Q: What does hybrid DFT (HSE06) give for Pt on Si's site in β-Si3N4 in P63/m (charge -1, spin 1/2, about C1 symmetry, nucleus: N with 3 Si at 1.74 to 1.78 Å, 3.04 Å from the atom with the most spin)?
A: The ¹⁴N principal hyperfine coupling constant (smallest in magnitude) is 5.02 MHz, the ¹⁴N A-tensor eigenvalue of intermediate magnitude is 5.06 MHz, the ¹⁴N hyperfine A-tensor eigenvalue with the largest absolute value is 10.3 MHz and the core spin-polarisation contribution to the ¹⁴N Fermi contact term is -1.51 MHz.